First-principles data

Al(SCN)Cl2 (Pm); r²SCAN+rVV10; static dielectric constant 6.0
tetragonal AlHO3Sr2 (I4mm, No. 107); r2SCAN meta-GGA; static dielectric constant 11.2
hexagonal BaH9Re (P6_3/mmc, No. 194); r2SCAN meta-GGA; static dielectric constant 10.5
monoclinic GeO4Ti (P2/c, No. 13); r2SCAN meta-GGA; static dielectric constant 32.0
BiO(IO3) (Pca21); r2SCAN meta-GGA; static dielectric constant 30.4
rhombohedral Au3K3Sb2 (R-3m, No. 166); r²SCAN+rVV10; static dielectric constant 15.4
Nd2TiN2S2 (Fmm2); r2SCAN meta-GGA; static dielectric constant 70.4
tetragonal Br3NbO (P-42_1m, No. 113); r²SCAN+rVV10; static dielectric constant 7.8